Formula & Space group & Case & Functional & Remark & Heat of formation [eV atom⁻¹] \\
\hline
TiWCO & R3m & - & WC & doubtful: it includes the strain energy of another functional's geometry & -1.21 \\
SnPbSi$_2$O$_8$ & #6 & - & MACE-MPA-0 (machine-learned potential) & - & -1.92 \\
Li2BiVO6 & P4/m & - & LDA & - & -1.79 \\
ordered Sn$_{0.5}$Si$_{0.5}$O$_2$ & #5 & - & LDA & doubtful: it includes the strain energy of another functional's geometry & -2.25 \\
VWCO & #160 & - & r2SCAN+rVV10 & doubtful: it includes the strain energy of another functional's geometry & -0.78 \\
LaAs$_3$O$_8$ & #8 & - & MACE-MPA-0 (machine-learned potential) & - & -1.71 \\
PbIn2ZrO6 & R32 & - & LDA & doubtful: it includes the strain energy of another functional's geometry & -2.19 \\
Sn$_2$CS$_2$ & #139 & - & PBE+D3(BJ) & - & 0.39 \\
trirutile-type MgTa$_2$O$_6$ & - & - & SevenNet-0 (machine-learned potential) & - & -2.90 \\
PbSiGe$_2$ & #46 & Ima2 order & PET-OMAD-S (machine-learned potential) & - & 0.22 \\
VMn3N & Pm-3m & - & GGA-PBE & - & -0.28 \\
Sr$_2$Cu$_3$O$_4$Br$_2$ & #139 & - & GGA-PBEsol & - & -1.52 \\
ordered TiSi$_{0.5}$Ge$_{0.5}$ & #47 & - & PET-MAD-S 1.6 (machine-learned potential) & - & -0.51 \\
WSO6 & P4mm & - & r²SCAN & - & -1.40 \\
ordered Pd$_2$Ge$_{0.5}$Si$_{0.5}$ & #187 & - & GGA-PBE & - & -0.44 \\
YMn4Ga8 & I4/mmm, No. 139 & - & GGA-PBE & - & -0.25 \\
ZrSnS$_4$ & #156 & - & PBE+D3(BJ) & - & -1.09 \\
Hf$_3$Sn & #225 & - & GGA-PBE & - & 0.03 \\
MgAg2SiS4 & P1 & - & r2SCAN+D4 & doubtful: it includes the strain energy of another functional's geometry & -0.80 \\
Mn$_3$Ru$_3$In$_2$C$_2$ & #47 & - & MACE-MPA-0 (machine-learned potential) & not the ground state & -0.01 \\
Mn$_2$BiP$_2$ & #194 & - & LDA & doubtful: it includes the strain energy of another functional's geometry & 0.14 \\
GaB$_2$N$_2$P & #156 & - & SevenNet-l3i5 (machine-learned potential) & - & -0.26 \\
LiCNi3 & Pm-3m & - & GGA-PBE & - & -0.09 \\
Ga$_2$NAs & #31 & - & r²SCAN & - & -0.33 \\